Crystal	Space group	Method	Result
Ag<sub>3</sub>BSe<sub>4</sub>	Pmn2<sub>1</sub>, #31	r²SCAN	mean Bader charge (Ag) 0.36 e; mean Bader charge (B) 0.87 e; mean Bader charge (Se) -0.49 e
CaPtZn<sub>2</sub>Ge (calcium platinum zinc germanide)	Imm2, #44	r²SCAN	resistivity times mean free path along worst axis 13.5 ×10⁻¹⁶ Ω m²